Simulation summary

Task: estimate the r2SCAN+rVV10 with HSE06 band edges result for Er substituting for Zn in ZnTe (remark: the carriers may be the host's own; this method missed its lab check).
Answer: q_max (stable charge states) 1 e

Task: estimate the HSE06 result for Hf substituting for Al in cubic Al₈SbAs₇ [F4̄3m] (an ordered alloy, on the 16e site with 4 As neighbours at a mean 2.48 Å) (remark: a further charge may be stable; this method missed its lab check).
Answer: q_max (stable charge states) 1 e and lowest value of q among the stable charge states 0.00 e

Task: estimate the DD-RSH-CAM result for Rh substituting for Cd in cubic Mg₃CdTe₄ [P4̄3m] (an ordered alloy).
Answer: q_max (stable charge states) 1 e and lowest value of q among the stable charge states -1 e

Q: What does r2SCAN with HSE06 band edges give for B substituting for Mg in cubic MgZn₃Se₄ [P4̄3m] (an ordered alloy) (remark: this method missed its lab check)?
A: The q_max (stable charge states) is 1 e and the lowest value of q among the stable charge states is 0.00 e.

Q: What does DD-RSH-CAM give for Ca substituting for Si in orthorhombic Si₂CN₄ [Aea2] (remark: the carriers may be the host's own; a charge may not be stable; a further charge may be stable)?
A: The q_max (stable charge states) is 4 e.

Q: What does DD-RSH-CAM give for Na substituting for Sc in monoclinic ScAl₇N₈ [Cm] (an ordered alloy) (remark: a further charge may be stable)?
A: The q_max (stable charge states) is 4 e and the lowest value of q among the stable charge states is -2 e.

Task: estimate the r2SCAN with HSE06 band edges result for Li on Bi's site in Aurivillius-phase SrBi2Ta2O9 [Cmc21] (remark: a further charge may be stable).
Answer: q_max (stable charge states) 3 e

Q: What does r2SCAN+rVV10 with HSE06 band edges give for Fe substituting for Pb in B1 PbSe (remark: this method missed its lab check)?
A: The q_max (stable charge states) is 1 e and the lowest value of q among the stable charge states is 0.00 e.